Benchmark for YbNi4Au (F-43m)

Lattice constant a. Calculations give 6.84 Å with PBEsol. Measurements give 6.952 Å (MgSnCu4 type, X-ray diffraction).